* (0001)-oriented β-Si3N4 with 6.0 NH2 and 6.0 NH surface species per nm², band of the N-H stretch of hydrogen-bonded NH bonded to two Si (the higher in wavenumber of 2 such; one mode per cell) at the reacting site after the step N-H* + SiHCl3 → N-SiHCl2* + HCl, cell covering 1.5 square nanometres: r²SCAN+rVV10 (remark: such values missed their lab check in r2SCAN+rVV10; the product may have lower forms; rough for a hydrogen-bonded group) anharmonic vibrational frequency in the Morse approximation 3127 cm^-1
* 4H-carborundum, Be_Si–F_C pair, 4H polytype, charge 0, spin 1/2, on the hexagonal site of Si and the quasi-cubic site of C, about C1 symmetry, nucleus: F with 2 Si at 1.85 Å, part of the defect, 2.58 Å from the atom with the most spin: HSE06 (remark: this charge is never the stable one) N↑ − N↓ in the atom's Voronoi cell 0.112 electrons, l = 0 projected spin population in the atom's PAW sphere 0.014 electrons, spin-up minus spin-down p occupation in the atom's PAW sphere 0.020 electrons
* clean NiAl(110) surface, surface Al atom (bonded to 6 Ni and 4 Al, and to Mg of the adsorbate; 0.1 Å below the adsorbate-free surface's top heavy atom) beside adsorbed MgCp2 (with a ligand detached from its metal), coverage = 1.08/nm2: r²SCAN on r²SCAN+rVV10 geometries (remark: partly dissociated, with a bond stretched by over 18%) atoms-in-molecules (AIM) charge on Al in the ground state 1.50 e, Bader charge of Al with the core hole (hole charge included) -0.20 e
* HfO2(-111) (monoclinic, hydroxylated, terminal OH 2.3/nm², bridging OH 2.3/nm²), band of the skeletal bend at Mo bonded to five F and two O (mixed with the skeletal bend at Hf bonded to F and six O; the lower in wavenumber of 2 such; one mode per cell) at the reacting site after the step O-H* + MoF6 → O-MoF5* + HF, cell covering 1.3 square nanometres: rev-vdW-DF2 (remark: not checked against measurements; other bonds also changed, which the equation doesn't show; the product may have lower forms; less sure, as it couples to atoms that were held) IR band intensity per simulation cell (electric field along the surface normal) 0.9 km/mol
* dimerized (100) face of Si0.5Ge0.5, each dimer carrying OH on its silicon atom and H on its germanium atom, with the OH groups zigzagging from side to side along the row, surface O atom (bonded to Si, and to Zr of the adsorbate; level with the adsorbate-free surface's top heavy atom) beside reacted Zr(NMe2)4 (turned into C8H25N4Zr (with H from the slab, on O)), coverage = 0.82/nm2: HSE06 ΔSCF on r²SCAN+rVV10 geometries (remark: its lab check passed, but had no case like this; one random arrangement of the alloy; other products may be lower) O 1s core-level binding energy (CLBE, from the surface's pre-adsorption vacuum level, aligned to one measured peak) 534.59 eV
* MgO (magnesium monoxide), F_O–Ti_Mg pair, charge +1, spin 1, about C4v symmetry, nucleus: O with 6 Mg at 2.09 to 2.11 Å, 4.69 Å from the atom with the most spin, mean of 4 alike: DD-PBE0 on HSE06 geometries ¹⁷O isotropic hyperfine coupling constant -0.23 MHz, anisotropic part b of the ¹⁷O hyperfine interaction (A∥ = a_iso + 2b) -0.12 MHz, ¹⁷O quadrupolar coupling constant C_Q 0.12 MHz, N↑ − N↓ in the atom's Voronoi cell 0.001 electrons
* Ni2Al3 (P-3m1), B trapped at a vacancy of Al, the lowest of the inequivalent Al sites, B next to 6 Ni and 6 Al: r2SCAN (remark: not checked against measurements; the lowest interstitial has a host atom off its site, which may take a high barrier to reach; in the undisturbed crystal it would dissolve less, bind to vacancies more strongly and perhaps move faster) interstitial B–vacancy binding energy without zero-point correction (positive = attractive) 2.83 eV, binding energy E_b between the vacancy and the B interstitial (zero-point vibrations included, positive if binding is favourable) 2.84 eV
* N dopant at the O site of amorphous Ga-Zn-O with cation ratio Ga:Zn = 2:1, at an O site with original bond lengths of 1.82 and 1.95 Å (Ga–O) and 1.98 Å (Zn–O): r2SCAN (remark: a learned potential made the glass; not checked against measurements, and a related check on crystals missed; one site in one model) energy change on filling the oxygen vacancy from ½N2 (charge 0 before and -1 after, Fermi level at the conduction band edge, negative if favourable) -0.08 eV, energy change on filling the oxygen vacancy from ½N2 (charge +2 before and -1 after, Fermi level at the conduction band edge, negative if favourable) -0.42 eV
* gaseous Sn(PH2)Cl: ωB97X-D3(BJ) μ 2.87 D
* Mo (molybdenum) (Im-3m, No. 229), pair of boron and hydrogen interstitials, 108-site cell, pair separation 2.51 Å, 2 common host neighbours, B with 6 and H with 4 Mo neighbours: RPBE on rescaled r²SCAN geometries (remark: not checked against measurements) pair binding energy (positive when binding is favorable) 0.066 eV
* rutile titanium(IV) oxide (P4_2/mnm, No. 136), point defect Tc_Ti, charge 0, spin 3/2, about D2h symmetry, nucleus: O with 2 Ti at 1.94 to 1.96 Å and 1 Tc at 1.99 Å, 1.99 Å from the atom with the most spin, mean of 4 alike: r²SCAN on HSE06 geometries (remark: in a test radical the isotropic part was over 25% off the all-electron value) ¹⁷O isotropic hyperfine coupling constant -2.86 MHz, anisotropic part b of the ¹⁷O hyperfine interaction (A∥ = a_iso + 2b) 2.28 MHz
* amorphous Ga2O3, O atom (bonded to 3 Ga; 3.48 Å from the defect) at interstitial H (charge -1; as a hydroxyl; nearest metals Ga at 2.4 Å, Ga at 2.5 Å, Ga at 2.7 Å, Ga at 3.3 Å and Ga at 3.3 Å): HSE06 on r²SCAN geometries (remark: such values missed their lab check; a learned potential made the glass; metals trap two of the electrons; includes a lasting rearrangement of the glass) ¹⁷O NMR quadrupolar coupling parameter C_Q 5.02 MHz
* BP (F-43m) with Ge on 1.56% of the P sites (6.7×10²⁰ cm⁻³), periodic array of neutral dopants, at the undoped r2SCAN lattice, no spin-orbit coupling: r2SCAN (remark: not checked against measurements) Fermi-surface band velocity as a fraction of the undoped band's, corrected for folding by the dopant superlattice 0.94, unfolded-band spectral weight at k_F 84 %, contribution of germanium orbitals to the band on the Fermi surface (FS) 5.5 %, contribution of the replaced host atom to the band at the Fermi surface before doping 0.9 %
* amorphous multicomponent oxide with In, Ga and Zn cations in a mole ratio of 3:2:1, O atom (bonded to 1 In and 2 Ga; 3.44 Å from the defect) at interstitial H (charge +1; as a hydroxyl; nearest metals In at 2.5 Å, Zn at 2.5 Å, Zn at 2.8 Å, In at 2.9 Å and In at 3.0 Å): r2SCAN (remark: not checked against measurements; a learned potential made the glass; without the cell's charged background, about 0.2 eV higher per unit of positive charge; with the core hole its sign may differ) initial-state O 1s core-level shift (CLS) from the mean O binding energy in the defect-free film 0.08 eV, defect-induced initial-state shift in the O 1s binding energy of the same atom 0.00 eV
* Al diffusion in the Σ9 symmetric tilt grain boundary of fcc Ir with (221) boundary plane and [1-10] tilt axis: RPBE (remark: the same calculation in r2SCAN missed its lab check) total activation energy for diffusion along [1-10] 2.08 eV, total activation energy for diffusion along [11-4] 2.77 eV, activation energy in the easiest direction minus the bulk value -1.77 eV, Q_gb,min − Q_bulk + E_seg -1.90 eV
* gas-phase protolysis Sc(Me-amd)Cp2 + HCl → Sc(Me-amd)CpCl + CpH, Me-amd: N,N'-dimethylacetamidinate: ωB97X-D3(BJ) entropy change from separated reactants to the transition state on the singlet potential energy surface at 298 K and 1 bar -159.5 J/(mol K), vibrational zero-point component of Δ‡H on the singlet PES referenced to the separated reactants 0.0 kJ mol⁻¹
* wurtzite AlN (P63mc), O on N's site next to Zn on Al's site, charge +1, spin 1/2, about Cs symmetry, nucleus: N with 3 Al at 1.86 to 1.90 Å and 1 Zn at 1.92 Å, 3.26 Å from the atom with the most spin, mean of 2 alike: DD-PBE0 on HSE06 geometries isotropic part of the nitrogen-14 hyperfine tensor 3.05 MHz, nitrogen-14 anisotropic hyperfine parameter (A∥ − a)/2 5.32 MHz, ¹⁴N nuclear quadrupole coupling constant 1.49 MHz, N↑ − N↓ in the atom's Voronoi cell 0.100 electrons
* HCO adsorbate on Ru(10-15) precovered with ethylcyclopentadienyl at an areal density of 1.8 nm⁻², 1.69 nm² of surface per periodic cell: RPBE//rev-vdW-DF2 (remark: the same calculation in rev-vdW-DF2 missed its lab check on clean surfaces; the clean surface's cell may differ in width) adsorption energy difference from the bare surface (positive if weaker) 0.01 eV
* amorphous In-Zn-O with In:Zn = 2:1, O atom (neighbours Zn at 2.00 Å (which has 4 O), In at 2.08 Å (3 O), In at 2.10 Å (4 O); 3.73 Å from the defect) at an O vacancy holding one H (charge 0; as H on metal; the missing O was bonded to 2 In and 2 Zn; nearest metals Zn at 1.8 Å, Zn at 2.1 Å, In at 2.5 Å, In at 2.8 Å and In at 3.1 Å): r2SCAN (remark: a learned potential made the glass; it may ionize in a larger cell; this form is never the stable one in HSE06) site-projected s spin magnetisation (PAW sphere) 0.008 electrons, on-site p spin magnetisation within the PAW radius 0.076 electrons
* reaction Zr(cyclo[C(CH2)CHCHCHCH])(MeCp)* → Zr(MeCp)* + cyclo[C(CH2)CHCHCHCH]* on Si-terminated ZrSi2(021) (axes c < a < b): harmonic transition-state theory on optB88-vdW//rev-vdW-DF2 (remark: the same calculation in rev-vdW-DF2 missed its lab check on barriers; a lower path, on which other bonds change too, may exist; only an estimate, as no saddle converged) log10 of the forward rate constant in s⁻¹ at 200 °C -1.9, log10 of the forward rate constant in s⁻¹ at 300 °C 0.9, log10 of the forward rate constant in s⁻¹ at 400 °C 2.9, log₁₀(k_−1/s⁻¹), reverse step, per site with θ = 1 for each reacting adsorbate, T = 300 °C -3.6
* m-zirconium(IV) oxide, N_O–Y_Zr pair, charge -1, spin 1/2, on the O site with 4 Zr at a mean 2.21 Å, about C1 symmetry, nucleus: O with 2 Zr at 2.01 to 2.10 Å and 1 Y at 2.18 Å, 2.68 Å from the atom with the most spin: r²SCAN on HSE06 geometries (remark: this charge is never the stable one) ¹⁷O quadrupolar coupling constant C_Q -0.89 MHz, N↑ − N↓ in the atom's Voronoi cell 0.030 electrons
* hydroxylated alpha-Al2O3 (0001) carrying 15.3 × 10¹⁴ bridging OH/cm², loss peak (mostly the umbrella of CH3 bonded to Si) in the infrared difference spectrum (after less before, reacting groups only, field normal to the surface, 20 cm-1 line width) of the step O-H* + O-SiMe2(NMe2)* → (O)2SiMe2* + HNMe2 (earlier: SiMe2(NMe2)2 binds at O-H and loses NMe2 as HNMe2), cell covering 1.4 square nanometres: r²SCAN+rVV10 (remark: such values missed their lab check in r2SCAN+rVV10; the product may have lower forms) harm. freq. 1246 cm^-1
* germanium monovacancy near the interface of HfO2 with the (001) face of germanium, in Ge, 7.5 Å from interface 1 (upper Ge(001) face in contact with HfO2), site coordinated by 4 Ge: r2SCAN (remark: one site in one model; not converged with the cell's size; the same calculation in HSE06 missed its lab check) disproportionation energy U_eff for 2 D^q → D^(q+1) + D^(q−1), q = -2 0.48 eV
* H-covered Si(001)-2×1, strained by −1.5% in its plane, neutral In atom on Si's site, 2.29 nm² cell: r²SCAN+rVV10 (remark: its k-points omit Γ, so the gap may be too wide) highest occupied level of the slab (with In in the fourth atomic layer (between the dimer rows), relative to vacuum) -4.86 eV, lowest unoccupied level of the slab (with In in the fourth atomic layer (between the dimer rows), relative to vacuum) -4.73 eV, highest occupied level of the slab (with In in the fourth atomic layer (under a dimer row), relative to vacuum) -4.88 eV, lowest unoccupied level of the slab (with In in the fourth atomic layer (under a dimer row), relative to vacuum) -4.78 eV